Simulation summary

According to HSE06 + transition-state theory with a kT/h prefactor, V_O defect in the interface region of a-HfO2 on a-InGa3Zn2O8 (0.2 Å into the amorphous HfO2 from interface 1, total charge +2, reaction: H in the O vacancy + H on a nearby anion → the vacancy + H2) (remark: one path at one site in one model; an end point may not be fully relaxed; the reactants have a lower arrangement; not checked against measurements) has a log10 of the zero-point-energy-corrected forward reaction frequency in Hz (s⁻¹) at 125 °C of 10.5 and a log10 of the zero-point-energy-corrected forward reaction frequency in Hz (s⁻¹) at 400 °C of 11.7.
According to HISS + transition-state theory with a kT/h prefactor, regular O atom near the a-Al2O3/a-InGaZn4O7 interface (1.0 Å into the amorphous InGaZn4O7 from interface 1, total charge +1, reaction: among the atoms of O-H, a step that breaks Zn-O and O-H and forms In-O and O-H) (remark: one path at one site in one model; a more direct path may be much lower; not checked against measurements) has a log10 of the zero-point-energy-corrected forward reaction frequency in Hz (s⁻¹) at 125 °C of 3.9 and a log10 of the zero-point-energy-corrected forward reaction frequency in Hz (s⁻¹) at 400 °C of 7.8.
At the HSE06 + transition-state theory with a kT/h prefactor level, an N vacancy near the Si3N4/GaN interface, polar faces of GaN (1.4 Å into the amorphous Si3N4 from interface 2, the N face, (000-1), of GaN against Si3N4, total charge +2, reaction: H in the N vacancy → the vacancy + H on a nearby anion) (remark: one path at one site in one model; not checked against measurements) shows a log10 of the zero-point-energy-corrected forward reaction frequency in Hz (s⁻¹) at 125 °C of 1.2, a log10 of the zero-point-energy-corrected forward reaction frequency in Hz (s⁻¹) at 400 °C of 6.2, a common logarithm of the zero-point-corrected back-reaction rate in s⁻¹ at 125 °C of -18.4 and a common logarithm of the zero-point-corrected back-reaction rate in s⁻¹ at 400 °C of -5.4.
At the HSE06 + transition-state theory with a kT/h prefactor level, a regular Al-O bond near the interface of amorphous Al2O3 on amorphous SiO2 (0.6 Å into the amorphous Al2O3 from interface 1, total charge 0, reaction: Al-O + H2O → Al-OH + H-O) (remark: one path at one site in one model; the bonds that change differ from those named; an end point may not be fully relaxed; more than one step, with one saddle converged; not checked against measurements) shows a log10 of the zero-point-energy-corrected forward reaction frequency in Hz (s⁻¹) at 125 °C of -1.4 and a log10 of the zero-point-energy-corrected forward reaction frequency in Hz (s⁻¹) at 400 °C of 4.7.
According to r²SCAN + transition-state theory with a kT/h prefactor, regular O atom near the a-Al2O3/a-InGaZnO4 interface (1.4 Å into the amorphous Al2O3 from interface 2, total charge +1, reaction: among the atoms of O-H, a step that breaks In-O, In-O, In-O, Zn-O, O-Al, O-H, Al-O and Al-O and forms In-O, In-O, In-O, O-Al, O-Al and O-H) (remark: one path at one site in one model; a more direct path may be much lower; may include a change elsewhere in the stack; an end point may not be fully relaxed; not checked against measurements) has a log10 of the zero-point-energy-corrected forward reaction frequency in Hz (s⁻¹) at 125 °C of -9.3 and a log10 of the zero-point-energy-corrected forward reaction frequency in Hz (s⁻¹) at 400 °C of 0.0.
At the r²SCAN+rVV10 + transition-state theory with a kT/h prefactor level, a Si dangling bond (backed by three Si, a centre of the Pb family) near the interface of SiO2 on strained Si0.75Ge0.25(110), lattice-matched in-plane to Si (0.9 Å into the Si0.75Ge0.25 from interface 1, total charge 0, reaction: Si• + H2 → Si-H + H) (remark: one path at one site in one model; the released atom ends up bonded, not free; the reactants have a lower arrangement; the same calculation in HSE06 missed its lab check) shows a log10 of the zero-point-energy-corrected forward reaction frequency in Hz (s⁻¹) at 125 °C of 3.8 and a log10 of the zero-point-energy-corrected forward reaction frequency in Hz (s⁻¹) at 400 °C of 7.7.
According to r²SCAN + transition-state theory with a kT/h prefactor, V_O defect in the interface region of a-Al2O3 on a-In3GaZn2O8 (2.2 Å into the amorphous Al2O3 from interface 1, total charge +1, reaction: H in the O vacancy → the vacancy + H on a nearby anion) (remark: one path at one site in one model; an end point may not be fully relaxed; more than one step, with one saddle converged; the path dips below its start; the reactants have a lower arrangement; not checked against measurements) has a log10 of the zero-point-energy-corrected forward reaction frequency in Hz (s⁻¹) at 125 °C of -17.7 and a log10 of the zero-point-energy-corrected forward reaction frequency in Hz (s⁻¹) at 400 °C of -5.0.
At the r²SCAN + transition-state theory with a kT/h prefactor level, silicon dangling bond with two Si neighbors and one O neighbor, near the interface of a Hf0.5Zr0.5O2/SiO2 bilayer on Si(001) (0.6 Å into the Si from interface 1, the upper (001) face of Si against SiO2, total charge 0, reaction: Si• + H2 → Si-H + H) (remark: one path at one site in one model; the released atom ends up bonded, not free; the same calculation in HSE06 missed its lab check) shows a log10 of the zero-point-energy-corrected forward reaction frequency in Hz (s⁻¹) at 125 °C of 3.8, a log10 of the zero-point-energy-corrected forward reaction frequency in Hz (s⁻¹) at 400 °C of 7.7, a common logarithm of the zero-point-corrected back-reaction rate in s⁻¹ at 125 °C of 6.0 and a common logarithm of the zero-point-corrected back-reaction rate in s⁻¹ at 400 °C of 9.1.
At the RPBE + transition-state theory with a kT/h prefactor level, an Hf2=O• dangling bond near the a-HfO2/1L WS2 interface (1.1 Å into the amorphous HfO2 from interface 2, total charge 0, reaction: O-H + H′2 → O-H′ + HH′) (remark: one path at one site in one model; not checked against measurements) shows a log10 of the zero-point-energy-corrected forward reaction frequency in Hz (s⁻¹) at 125 °C of -19.0, a log10 of the zero-point-energy-corrected forward reaction frequency in Hz (s⁻¹) at 400 °C of -5.7, a common logarithm of the zero-point-corrected back-reaction rate in s⁻¹ at 125 °C of -19.0 and a common logarithm of the zero-point-corrected back-reaction rate in s⁻¹ at 400 °C of -5.7.
According to HISS + transition-state theory with a kT/h prefactor, a Si dangling bond (backed by three C) near the interface of SiO2 on the polar faces of 4H-SiC (0.8 Å into the 4H-SiC from interface 1, the Si face, (0001), of 4H-SiC against SiO2, total charge 0, reaction: Si-H + NH3 → Si-NH2 + H2) (remark: one path at one site in one model; the bonds that change differ from those named; more than one step, with one saddle converged; not checked against measurements) has a log10 of the zero-point-energy-corrected forward reaction frequency in Hz (s⁻¹) at 125 °C of -11.0, a log10 of the zero-point-energy-corrected forward reaction frequency in Hz (s⁻¹) at 400 °C of -1.0, a common logarithm of the zero-point-corrected back-reaction rate in s⁻¹ at 125 °C of -10.6 and a common logarithm of the zero-point-corrected back-reaction rate in s⁻¹ at 400 °C of -0.7.
According to r²SCAN + transition-state theory with a kT/h prefactor, V_O defect in the interface region of a-HfO2 on a-Al2O3 (1.9 Å into the amorphous HfO2 from interface 1, total charge +1, reaction: H in the O vacancy → the vacancy + H on a nearby anion) (remark: one path at one site in one model; not checked against measurements) has a log10 of the zero-point-energy-corrected forward reaction frequency in Hz (s⁻¹) at 125 °C of -28.3, a log10 of the zero-point-energy-corrected forward reaction frequency in Hz (s⁻¹) at 400 °C of -11.3, a common logarithm of the zero-point-corrected back-reaction rate in s⁻¹ at 125 °C of 9.9 and a common logarithm of the zero-point-corrected back-reaction rate in s⁻¹ at 400 °C of 11.4.
According to r²SCAN+rVV10 + transition-state theory with a kT/h prefactor, near-interface regular Zn–O bond, a-HfO2 on a-InGaZn4O7 (0.2 Å into the amorphous HfO2 from interface 1, total charge 0, reaction: among the atoms of Zn-O + HF, a step that breaks Zn-O, Zn-O, Hf-O, Hf-F, Hf-O, Hf-O, Hf-F, Hf-O and O-H and forms Ga-O, Hf-O, Hf-O, Hf-O, Hf-F, Hf-F and O-H) (remark: one path at one site in one model; a more direct path may be much lower; not checked against measurements) has a log10 of the zero-point-energy-corrected forward reaction frequency in Hz (s⁻¹) at 125 °C of -8.0, a log10 of the zero-point-energy-corrected forward reaction frequency in Hz (s⁻¹) at 400 °C of 0.8, a common logarithm of the zero-point-corrected back-reaction rate in s⁻¹ at 125 °C of -2.7 and a common logarithm of the zero-point-corrected back-reaction rate in s⁻¹ at 400 °C of 3.9.